DFT results

formula  symmetry  system  theory  volume per atom [A^3/atom]
MgCu2SiO4  #164  at a pressure of 2 GPa  rigid-ion Morse (force field)  11
B2 TaW  -  -  PBEsol  17